Calculations on NaAs3 in R-3m with PET-MAD-S 1.6 (machine-learned potential) yield a lowest zone-centre optic mode frequency (negative when imaginary) of -60.66 cm^-1.

Calculations on SbAl in I4_1/amd with PBEsol yield a lowest zone-centre optic mode frequency (negative when imaginary) of -89.40 cm^-1.